{"compound": "beta-gallium sesquioxide", "space_group": "No. 12", "system": "S incorporated on the O sublattice next to Mg incorporated on the Ga sublattice, charge 0, spin 1/2, on the O site with 3 Ga at a mean 1.91 Å and the Ga site with 6 O at a mean 2.00 Å, about C1 symmetry, nucleus: S with 2 Ga at 2.21 to 2.33 Å, 1 O at 2.49 Å and 1 Mg at 2.55 Å, part of the defect and with the most spin", "method": "r2SCAN on HSE06 geometries", "remark": "this charge is never the stable one; the isotropic part lacks core polarization", "isotropic ³³S hyperfine constant [MHz]": 80.7, "anisotropic ³³S hyperfine parameter b (A∥ = a + 2b) [MHz]": 58.9}
{"compound": "wurtzite AlN", "space_group": "P63mc", "system": "Hf on Al's site next to S on N's site, charge +1, spin 1/2, about Cs symmetry, nucleus: S with 3 Al at 2.21 Å and 1 Hf at 2.41 Å, part of the defect, 2.41 Å from the atom with the most spin", "method": "PBEsol on HSE06 geometries", "remark": "the isotropic part lacks core polarization", "isotropic ³³S hyperfine constant [MHz]": -9.14, "anisotropic ³³S hyperfine parameter b (A∥ = a + 2b) [MHz]": -0.64}
{"compound": "monoclinic zirconium(IV) oxide", "system": "S incorporated on the O sublattice, charge +3, spin 1/2, on the O site with 3 Zr at a mean 2.09 Å, about C1 symmetry, nucleus: S with 1 O at 1.64 Å and 4 Zr at 2.52 to 3.09 Å, part of the defect and with the most spin", "method": "DD-PBE0 on HSE06 geometries", "remark": "this charge is never the stable one; the isotropic part lacks core polarization", "isotropic ³³S hyperfine constant [MHz]": 92.9, "anisotropic ³³S hyperfine parameter b (A∥ = a + 2b) [MHz]": 59.2}